Crystal & Symmetry & Functional & Result \\
\hline
rhombohedral ZnYPO & R$\bar{3}$m & DFT-r2SCAN & effective mass of conduction electrons within the a–b plane 0.75 m0; electron mass parallel to the c-axis 1.3 m0 \\
tetragonal ordered CuIn$_{0.5}$Al$_{0.5}$S$_{2}$ & I$\bar{4}$ & DFT-r2SCAN & effective mass of conduction electrons within the a–b plane 0.21 m0; electron mass parallel to the c-axis 0.23 m0 \\
monoclinic Ga$_{2}$MnBr$_{6}$Cl$_{2}$ & C2/m & r2SCAN+U+rVV10 & effective electron mass at 3° to the a* axis 0.52 m0; electron effective mass along b 0.54 m0; electron effective mass m$_{e}$* at 3° from c 0.76 m0 \\
monoclinic GaTeI$_{7}$ & Pc & r2SCAN+rVV10 & electron effective mass along b 0.74 m0; electron effective mass m$_{e}$* along the a direction 0.89 m0 \\
monoclinic Fe$_{2}$Tl$_{3}$NaCl$_{8}$ & C2 & r2SCAN+U+rVV10 & electron effective mass along b 42 m0 \\
trigonal OsPtSrO$_{6}$ & P312 & DFT-r2SCAN & effective mass of conduction electrons within the a–b plane 2.2 m0; electron mass parallel to the c-axis 29 m0 \\
trigonal KNiAu$_{3}$C$_{6}$N$_{6}$ & P312 & DFT-r2SCAN & effective mass of conduction electrons within the a–b plane 0.27 m0; electron mass parallel to the c-axis 1.6 m0 \\
RbCaCuCl4 & P21/m & r2SCAN+rVV10 & electron effective mass m$_{e}$* at 5° from c 0.40 m0; electron effective mass along b 0.45 m0; effective electron mass at 5° to the a* axis 0.53 m0 \\
triclinic C$_{15}$H$_{11}$Br$_{2}$CuN$_{2}$O & P$\bar{1}$ & r2SCAN+rVV10 & effective mass of electrons at an angle of 12° to [101] 2.1 m0; effective mass of electrons at an angle of 19° to [10$\bar{1}$] 3.8 m0; conduction-band effective mass 20° off the ac-plane normal 20 m0 \\
monoclinic Rb$_{2}$GeOSeS & C2/m & r2SCAN+rVV10 & electron effective mass m$_{e}$* at 13° from c 0.29 m0; effective electron mass at 13° to the a* axis 0.43 m0; electron effective mass along b 0.67 m0 \\
monoclinic NiZnSi$_{2}$O$_{6}$ & C2/c & r2SCAN+U & electron m* at 17° relative to the a axis 0.55 m0; electron mass transverse to that direction 0.49 m0 \\
monoclinic NbTiYO$_{6}$ & P2$_{1}$/c & DFT-r2SCAN & effective electron mass at 13° to the a* axis 2.6 m0; electron effective mass m$_{e}$* at 13° from c 6.4 m0 \\
Tl2Ni3F8 & C2/m & r2SCAN+U & electron effective mass along b 0.88 m0; m$_{e}$* at 9° from the ab-plane normal 1.1 m0; electron m* at 9° relative to the a axis 4.1 m0 \\
trigonal DySrRbCl$_{6}$ & P$\bar{3}$1c & r2SCAN+rVV10 & effective mass of conduction electrons within the a–b plane 3.5 m0; electron mass parallel to the c-axis 14 m0 \\
orthorhombic C$_{6}$H$_{3}$Br$_{3}$N$_{2}$ & Pca2$_{1}$ & r2SCAN+rVV10 & electron effective mass along b 1.2 m0; electron mass parallel to the c-axis 2.5 m0; electron effective mass m$_{e}$* along the a direction 14 m0 \\
1T-ZrS$_{2}$ & - & r2SCAN+rVV10 & effective mass of conduction electrons within the a–b plane 0.55 m0; electron mass parallel to the c-axis 2.0 m0 \\